We ran r²SCAN on r²SCAN+rVV10 geometries on a surface Rh atom (bonded to 9 Rh, and to N of the adsorbate; 0.1 Å above the adsorbate-free surface's top heavy atom) beside intact adsorbed aniline on Rh(111) (clean surface) (coverage 1.01 per nm²) and found that its ground-state Bader charge of Rh is 0.09 e and its Bader charge on Rh in the core-hole state, including the charge of the hole is -0.03 e.